Calculated properties

Calculations on antipolar orthorhombic ZrO2 (space group Pbca) in which aluminum and yttrium substitute for 3.12% and 3.12% of the cations, respectively, and 1.56% of the oxygen sites are left empty to compensate (stress-free, Zr30AlYO63 SQS supercell, one configuration) with HSE06 on r²SCAN+rVV10 geometries (remark: not checked against measurements) yield a relative energy with respect to the ferroelectric Pca2_1 phase of -2.0 meV per formula unit.
With rev-vdW-DF2, we obtain for the reaction cyclo[C(CH(CH3)2)CHCHC(CH3)(O)CHCH]* → cyclo[C(C(CH3)2)CHCHC(CH3)(O)CHCH]* + H* on Ru(10-11) a d(C–H) at the transition state for the bond being cleaved of 1.47 Å, a ν‡ (magnitude of the imaginary frequency, fixed slab) of 503 cm-1, a net Bader charge on the adsorbate in the activated complex of -0.93 e and a ZPE(TS) − ZPE(reactant state) of -0.12 eV.
Calculations on a free-standing (001) film of 12 cation layers cut from polar orthorhombic (Pca21) Hf0.5Zr0.5O2 (polar axis c, Hf and Zr in alternate planes, bare, faces named by its polarization as cut) with r²SCAN+rVV10 (remark: not checked against measurements; the film left that phase as it relaxed, and what it became depends on the search; the k-mesh can miss a band edge) yield an ionization energy (IE) of the surface toward which the polarization points of 7.42 eV, an ionization energy of the negative polar surface of 7.43 eV, an electron affinity of the positive polar surface of 3.35 eV, an electron affinity (EA) on the face with negative polarisation charge of 3.36 eV and a theoretical bandgap energy (counting any surface states) of 4.07 eV.
Calculations on one Ar atom in SiO2 glass with six Si atoms per OH group (represented by Si36O75H6) (transition-state geometry, bottleneck of one supercell, Si10O10 ring, centered 0.64 Å from the nearest atom of the pristine host, shortest guest–host distance 2.32 Å for Ar···H) with r²SCAN+rVV10 (remark: the glass is a bond-switching model) yield a net Bader charge of the argon atom of 0.00 e, a largest atomic displacement u_max (glass atoms only) of 1.86 Å and a glass-network distortion energy ΔE_dist of 1.36 eV.
With PBEsol ΔSCF on r²SCAN+rVV10 geometries, we obtain for a surface Hf atom (bonded to 7 O, and to F of the adsorbate; 1.9 Å below the adsorbate-free surface's top heavy atom) beside intact adsorbed MoF6 on hydroxylated monoclinic HfO2(-111), with 2.3 terminal OH and 2.3 bridging OH per nm² (coverage 0.76 per nm²) (remark: its lab check passed, but had no case like this; partly dissociated, with a bond stretched by over 18%; less sure for a transition metal in a compound) a XPS chemical shift of Hf 4f7/2 from the substrate component of 0.38 eV.
Calculations on an In atom (bonded to 5 O and 1 H; to 6 O without the defect; 2.37 Å from the defect) at an O vacancy holding one H (charge +1; as H on metal; the missing O was bonded to 3 In and 1 Ga; nearest metals Ga at 1.9 Å, In at 2.2 Å, In at 2.4 Å, In at 2.6 Å and Ga at 3.6 Å) in amorphous-phase InGaZnO4 with LAK on r²SCAN geometries (remark: such values missed their lab check, which had only other elements; a learned potential made the glass) yield a ¹¹⁵In nuclear quadrupole coupling constant (C_Q) of 286 MHz.
With CCSD(T)//ωB97X-D3(BJ), we obtain for the electron-impact fragmentation of GeF3 gas into the cation GeF2⁺ and the atomic anion F⁻ (remark: not checked against measurements) a reaction threshold energy from thermochemistry at 0 K of 11.11 eV.
Calculations on Ti on Si's site in RhSi (Pnma) with RPBE (remark: not checked against measurements) yield a relative formation energy of Ti (most stable site = 0) under extreme Rh-rich conditions, at which a native defect forms at no energy cost of 0.00 eV, a relative formation energy of Ti (most stable site = 0) under extreme Si-rich conditions, at which a native defect forms at no energy cost of 2.58 eV and a formation energy relative to the most stable Ti site, at the midpoint of the chemical potential range of 0.00 eV.
With HSE06 on r²SCAN geometries, we obtain for a Ga atom (bonded to 4 O at 1.82 to 1.89 Å) in amorphous In-Ga-Zn oxide (In:Ga:Zn = 1:2:1) (defect-free, quenched sample 3) (remark: such values missed their lab check; a learned potential made the glass) a ⁷¹Ga quadrupolar coupling constant C_Q of 37.3 MHz.
With LDA on r²SCAN+rVV10 geometries, we obtain for a β-Ga2O3(100) slab in vacuum (6 cation layers, bulk space group C2/m) (2 HF adsorbed per side per 35 Å², (2×1) surface unit cell, indices of the 12.2 × 3.0 × 5.8 Å bulk cell) (remark: not checked against measurements; sensitive to the arrangement of H) an unsigned vacuum potential jump ΔV_vac between opposite faces of 0.01 eV.
Calculations on the reaction MoCl5* → MoCl4* + Cl* on Mo(110) precovered with 6.2 O per nm² (1.12 nm² cell) with rev-vdW-DF2 (remark: this method missed its lab check on clean surfaces' barriers; the saddle has no imaginary mode on a rigid slab; the layer rearranges into a higher form than its reference, and a lower one may exist) yield an ETS − E(gas-phase reactant) of -5.24 eV.
With r²SCAN + Landauer transport, we obtain for Co substituting for Si at the asymmetric 61.9° grain boundary (1 -5 5)/(-7 -1 1) (Σ17) in fluorite CoSi2 (lowest arrangement found, 3.96 antisite atoms per nm²) (remark: this method missed its lab check on pure metals' clean boundaries; may depend on the cell's size; without spin, though a magnetic state lies lower; may not be converged) a Sharvin-corrected specific resistance of 3.30 fΩ m², a mean reflection coefficient for electrons arriving from the (1 -5 5) grain of 72.6 %, a mean reflection coefficient for electrons arriving from the (-7 -1 1) grain of 72.3 % and a Landauer conductance divided by cross-sectional area of 0.2196 ×10¹⁵ S/m².